Computed values

AlInCu2O4 in R-3m, +1% [0001] uniaxial strain | GGA-PBEsol (remark: doubtful) | tension-positive uniaxial stress: 3.597 GPa
MoWCd2O8 in P2, +2.4% strain along [001], no Poisson relaxation | GGA-PBEsol | tension-positive uniaxial stress: 5.125 GPa